First-principles data

Formula & Symmetry & Functional & Result & lab value \\
\hline
SnPo & F-43m & r2SCAN & density 5.623 g/cm³; mean distance to the nearest neighbour 3.156 Å; lattice constant a 7.288 Å; mean distance from the Sn site to its 4 nearest neighbours 3.156 Å & - \\
Cd4SSe3 & P-4m2 & r2SCAN & density 5.338 g/cm³; mean distance to the nearest neighbour 2.618 Å; lattice constant a 4.295 Å; lattice constant c 12.12 Å; mean distance from the Cd site to its 4 nearest neighbours 2.629 Å & - \\
WNb2 & I4/mmm & r2SCAN & density 11.89 g/cm³; mean distance to the nearest neighbour 2.791 Å; lattice constant a 3.245 Å; lattice constant c 9.809 Å; mean distance from the Nb site to its 14 nearest neighbours 3.008 Å & - \\
NbRu2 & I4/mmm & r2SCAN & density 10.79 g/cm³; mean distance to the nearest neighbour 2.626 Å; lattice constant a 2.748 Å; lattice constant c 12.03 Å; mean distance from the Nb site to its 12 nearest neighbours 2.857 Å & - \\
ScAlO3 (scandium aluminate) & R-3c & r2SCAN & density 4.230 g/cm³; mean distance to the nearest neighbour 1.911 Å; lattice constant a 5.118 Å; lattice constant c 12.45 Å; mean distance from the Sc site to its 12 nearest neighbours 2.581 Å & ScAlO3 (perovskite, Pnma): density = 4.28 g/cm³ \\
Hf4Si3Ge & Pm & r2SCAN & density 10.50 g/cm³; mean distance to the nearest neighbour 2.598 Å; lattice constant a 5.251 Å; lattice constant b 3.798 Å; lattice constant c 6.904 Å; β of the conventional cell 90.05 ° & - \\
ZnAg2SiSe3S & Pmn21 & r2SCAN & density 5.151 g/cm³; mean distance to the nearest neighbour 2.323 Å; lattice constant a 7.702 Å; lattice constant b 7.281 Å; lattice constant c 6.647 Å; mean distance from S to its 4 nearest neighbours 2.392 Å & - \\
Al4SbAs3 & P-43m & r2SCAN & density 3.859 g/cm³; mean distance to the nearest neighbour 2.499 Å; lattice constant a 5.804 Å; mean distance from As to its 4 nearest neighbours 2.484 Å; mean distance from Sb to its 4 nearest neighbours 2.605 Å & - \\